Calculated properties

crystal & case & method & remark & reaction energy relative to the gas-phase molecule and the pristine glass (negative = exothermic) [eV] \\
\hline
a-Y2O3 & reaction Y-O + HF → Y-F + H-O of one molecule with one Y-O bond, arithmetic mean across 3 typical bonds & r2SCAN on r2SCAN+rVV10 geometries & the same calculation in r2SCAN+rVV10 missed its lab check on reaction energies; a learned potential made the glass; the search is unsure in glasses with a metal; at some sites the attacked bond doesn't fully break & -0.93 \\